Simulation summary

rVV10 run on Cd4SbAs3Br4 [Cm] finished: Sb–neighbour distance averaged over the 3 closest atoms = 2.761 Å, As–neighbour distance averaged over the 3 closest atoms = 2.624 Å
DFT (PBEsol) run on KNaLi2Be4Sb4 [C2/m] finished: Sb–neighbour distance averaged over the 3 closest atoms = 2.484 Å
hybrid DFT (HSE06) run on ordered Ba0.5Sr0.5AgSb0.75As0.25 [Cm] finished: Sb–neighbour distance averaged over the 3 closest atoms = 2.778 Å, As–neighbour distance averaged over the 3 closest atoms = 2.706 Å
r2SCAN+D3(BJ) run on Bi7SbSe12 [Pm] finished: Sb–neighbour distance averaged over the 3 closest atoms = 2.716 Å, Bi–neighbour distance averaged over the 3 closest atoms = 2.810 Å